the gas-phase ion-pair formation e⁻ + CoF(CO)3 → CoF(CO)2⁻ + CO⁺ + e⁻ by B2GP-PLYP-D3(BJ)//ωB97X-D3(BJ) (remark: not checked against measurements; a ground state's spin is unsure; spin-contaminated) => minimum energy thermochemically required for the reaction at 0 K 13.43 eV
crystalline Si3Ge (P-4m2) with 7.5×10²⁰ cm⁻³ of Al impurities at 6.25% Ge-site occupancy, neutral dopants arranged periodically in an ordered alloy, fixed undoped r2SCAN cell, without spin-orbit interaction by TASK on r²SCAN geometries (remark: not checked against measurements) => doped-to-undoped band velocity ratio at the Fermi surface, corrected for supercell band folding 0.98, Bloch spectral weight of the unfolded band at the Fermi level E_F 93 %, aluminum admixture in the band at the Fermi energy 2.9 %, host band weight on the substitution site before doping (at the Fermi surface) 2.2 %
alpha-Al2O3 in R-3c, vacant Al site, μ_tot(q = -2) = 1 μB, μ_tot(q = -3) = 0 μB by DD-r²SCAN (remark: such values missed their lab check) => PL band width W(0 K) for electron capture by the -2 state 0.83 eV, full width at half maximum of the emission band at 0 K for hole capture at charge -3 0.75 eV
3C-SiC, Mo in an interstitial position by r²SCAN with HSE06 band edges (remark: a lower state may be missing; less sure for a partly filled d or f shell; an unsure finite-size correction) => ε(+3/+2) − E_v 0.69 eV, E_c − ε(+3/+2) 1.54 eV